DFT results

Calculations on BaCa8P6 (space group R-3) with GGA-PBEsol yield a volume of 27 Å³/atom.
Calculations on La4Pd2Zn2BC (space group I4/mmm) (uniaxial strain ε = -1.2% along [100]) with r2SCAN meta-GGA (remark: without LO-TO splitting) yield a highest zone-center phonon of 797 cm-1.
With DD-r²SCANH, we obtain for HgSnF6 (space group R-3) a computed band gap of 7.4 eV.
With r2SCAN meta-GGA, we obtain for SrSbPO6 (space group P312) a formation energy of -2.2 eV/atom.
Calculations on Hf2GaGe3 (space group R-3m) with MS2 (remark: doubtful: it includes the strain energy of another functional's geometry) yield a formation energy of -0.1 eV/atom.
With r2SCAN meta-GGA, we obtain for B2 TiRu (space group Pm-3m) a lattice constant a of 3.066 Å, a density of 8.577 g/cm³ and a mean distance to the nearest neighbour of 2.656 Å. Experimentally, it has a = 3.067 Å (B2).
Calculations on InGaSb2 (space group P-4m2) (+5.4% shear strain between [110] and [001]) with GGA-PBEsol yield an energy relative to the unstrained cell of 8.533 meV/atom and a shear stress of 1.643 GPa.
With HISS, we obtain for Ca2Na2SeTeF2 (space group P4mm) an elastic constant C13 of 30.34 GPa, an elastic constant C33 of 76.78 GPa, an elastic constant C44 of 11.30 GPa, a Poisson's ratio (Hill average) of 0.329, a longitudinal speed of sound in a polycrystal of 4.305 km/s and a transverse speed of sound in a polycrystal of 2.174 km/s.
With HSE06+D3, we obtain for LaFBr2 (space group P6_3/mmc) a computed band gap of 5.1 eV.
With r2SCAN meta-GGA, we obtain for Na4H2O2BrCl (space group Pm) a lowest optical phonon at the zone centre (negative if imaginary) of 64.83 cm⁻¹.
With DFT-LDA, we obtain for TaVSn2 (space group I4mm) (3 GPa) a density of states within about 0.2 eV of the Fermi level of 0.896 states/eV per atom and a mean Fermi velocity of 3.038 10⁵ m/s.
With HSE06+D3, we obtain for IrSF (space group P3m1) (2 GPa) a computed band gap of 2.3 eV.